First-principles data

PW91 run on hcp Tc (P63/mmc), (0001) surface, 13.2 Å film (remark: doubtful: it includes the strain energy of another functional's geometry) finished: surface formation energy = 2.19 J m⁻²